crystal & case & functional & remark & result \\
\hline
α-cristobalite SiO$_2$(101) slab terminated by 4.9 single Si–OH groups per nm² of surface & etch step (*O)3SiBr + HCl(g) → (*O)2SiBrCl + *OH (HCl breaking the Si-O back bond), 1.63 nm² cell & HSE06-D3(BJ)//r2SCAN+rVV10 with a ωB97M-V cluster correction & not checked against measurements & ΔE$_{ads}$ prior to reaction (< 0 when bound) -0.47 eV \\
Pt(111) bearing 3.7 terrace F per nm² & etch step *PtF5 + *F → PtF6(g) (the Pt is an adatom, and takes F from the terrace), 1.07 nm² cell & r2SCAN+rVV10 & its electronic state is in doubt; the open-shell product is less sure & zero-point energy correction to the reaction energy, products separated 0.00 eV \\